Calculated properties

* monoclinic HfO2 (space group P21/c), substitutional Ca on the Hf site adjacent to substitutional Al on the Hf site, in the q = -3 charge state: DFT (r2SCAN) (remark: such values missed their lab check, which had only other elements) initial-state Hf 4f BE shift vs. pristine bulk (one atom, 2.8 Å from defect center) -1.00 eV, initial-state Hf 4f BE shift vs. pristine bulk (one atom, 3.0 Å from defect center) -0.62 eV